DFT results

Task: estimate the DFT-PBEsol result for MgP₂ (space group Pna2₁, #33).
Answer: ΔE_f -0.4 eV/atom

Task: estimate the PBEsol+D3(BJ) result for ordered Ba₀.₂₅Ca₀.₇₅O (space group P6₃/mmc, #194) (remark: doubtful: it includes the strain energy of another functional's geometry).
Answer: ΔE_f -3.0 eV/atom